Computed values

## TlNbWO6 (Ima2)
HSE06 results
computed energy gap: 4.33 eV